Simulation summary

We ran r²SCAN+rVV10 on the point defect H$_{i}$ in LaPd$_{2}$Sb$_{2}$ (P4/nmm) and found that its binding energy of one added H atom is -0.38 eV, its volume that one added H atom takes up is 2.6 Å³ and its change of the cell's net moment with one H atom added is 0.00 μB.
We ran r²SCAN on YNiP (P6$_{3}$/mmc) and found that its formation energy is -1.3 eV per atom.
We ran r²SCAN on ZrAu2Cd (Fm-3m) and found that its net magnetic moment is 0.0 μB per atom.
We ran the study of a defect (r²SCAN+rVV10, against HSE06's band edges) on the point defect Li$_{i}$ in ordered In$_{0.875}$Ga$_{0.125}$P (F$\bar{4}$3m) and found that its defect's formation energy in mid-gap, under the growth that favours it is 0.02 eV and its interstitial's formation energy in mid-gap, from its element is -0.91 eV.